1. BaPdGe2 (space group #63): DFT-r2SCAN states at the Fermi level 0.57 per eV per atom
2. La8CoNiIr2 (space group Cmmm): DFT-r2SCAN states at the Fermi level 0.76 per eV per atom
3. K2InAs2 (space group #12): r²SCAN+rVV10 absorption of a small sphere in water (400 to 700 nm) 7.7 μm²/μm³, absorption of a small sphere in water (700 to 1350 nm) 2.0 μm²/μm³
4. La3AgIn12 (space group #123): DFT-r2SCAN electrons per atom (filled shells, In 5s) 1.2, band centre from the Fermi level (filled shells, In 5s) -5.11 eV, electrons per atom (filled shells, In 5p) 1.8, band centre from the Fermi level (filled shells, In 5p) -2.80 eV
5. Zr4In2CP (space group #164): DFT-r2SCAN elastic constant (C11) 206 GPa, elastic constant (C12) 67.9 GPa, elastic constant (C13) 71.7 GPa, elastic constant (C33) 195 GPa, elastic constant (C44) 77.0 GPa, elastic constant (C14) 6.6 GPa
6. FrCl5 (space group #12): r²SCAN+rVV10 mean Bader basin volume (Fr) 42.7 Å³, mean Bader basin volume (Cl) 28.4 Å³
7. FePd6 (space group #12): DFT-r2SCAN mean Bader charge (Fe) 0.87 e, mean Bader charge (Pd) -0.15 e
8. Na3BiCd2O6 (space group C2/m): DFT-r2SCAN mean electron effective mass 0.35 m_e